Simulation summary

Crystal, System, Method, Remark, Relative phase energy E − E(rutile) [meV per formula unit]
scandium-doped TiO₂ anatase (2 Sc in place of titanium and 1 vacant oxygen site in 12 formula units), "energetically preferred among sampled configurations, mechanically free", DFT (LDA), the same calculation in r2SCAN+rVV10 missed its lab check; the rutile cell can't hold a distortion that may lower it; these methods wrongly put other TiO2 phases below rutile, -43.9
Ca-doped anatase TiO₂ with 1 Ca on the Ti sublattice and 2 H at interstitial sites per 8 f.u., "energetically preferred among sampled configurations, mechanically free", HSE06 on r2SCAN+rVV10 geometries, the same calculation in r2SCAN+rVV10 missed its lab check; these methods wrongly put other TiO2 phases below rutile, -78.1
Sc-doped anatase TiO₂ with 1 Sc on the Ti sublattice and 1 H at interstitial sites per 16 f.u., "energetically preferred among sampled configurations, mechanically free", r2SCAN+rVV10, this method missed its lab check; the rutile cell can't hold a distortion that may lower it; these methods wrongly put other TiO2 phases below rutile, 6.6
anatase TiO2 with 4 F for O and 1 Ti vacancy in 16 formula units, "lowest arrangement found, stress-free", r2SCAN+rVV10, this method missed its lab check; these methods wrongly put other TiO2 phases below rutile, 14.5